According to DFT (r2SCAN), BiClI2Mg3 (Pm, No. 6) has a heat of formation of -1.05 eV/atom.